Computed values

Crystal & Symmetry & System & Theory & Remark & Result \\
\hline
L21 Fe2NbAl & - & (210) face, without spin polarization & DFT-r2SCAN & may be polar & surface energy 3.4 J/m2 \\
TiSi5N8 & P-6, no. 174 & - & DFT-r2SCAN & - & formation energy -1.3 eV/atom \\
CuNb2O6 & P21/c & - & r2SCAN+U+rVV10 & - & largest atomic moment 0.74 μB; magnetisation 0.00 T; lead of parallel spins over the best other order -2 meV per magnetic atom \\
KAuIn2S4 & P-3m1 & - & r2SCAN+rVV10 & - & bulk modulus 58 GPa \\
Ti3VO6 & R-3 & double counting: fixed, kelvin: 1000, wavelength: 633 & r2SCAN+DMFT at 1000 K with a fixed double counting and with a U on the anions, paramagnetic, from the conductivity under 0.5 eV & - & plasma energy of the conductivity under 0.5 eV by DMFT 2.07 eV \\
NaNi34Zn23GaGe5 & Cmmm & - & DFT-r2SCAN & - & formation energy -0.2 eV/atom \\
Cs2Sc2Ti3O10 & C2/c, no. 15 & - & r2SCAN+U+rVV10 & - & formation energy -3.2 eV/atom \\
Pt6CuSi & Fm-3m, no. 225 & (111) face & DFT-r2SCAN & - & surface energy 1.5 J/m2 \\
LiNbO3-type FeGaO3 & R3c, no. 161 & - & r2SCAN+U+rVV10 & - & volume 10 Å³/atom \\
ErRh3C & Pm-3m & - & DFT-r2SCAN & - & formation energy -0.6 eV/atom \\
NaZn5V5O17(SO4) & P1, no. 1 & - & r2SCANh & - & formation energy -2.2 eV/atom \\
BaSiO3 & P212121 & - & DFT-HSE06 & - & computed band gap 6.3 eV \\